Calculated properties

near-interfacial oxygen vacancy in the SiO2/Si(001) system, 0.0 Å into the Si from interface 1, total charge 0, reaction: among the atoms of Si-Si + HCl, a step that breaks Si-Si and Cl-H and forms Si-H, Si-H and Si-Cl | RPBE (remark: one path at one site in one model; not checked against measurements) | initial-state energy, EIS, with the lone neutral site and HCl in the gas phase as the energy zero 1.53 eV | FS energy referenced to the separated reactants, neutral site and gas-phase HCl 2.09 eV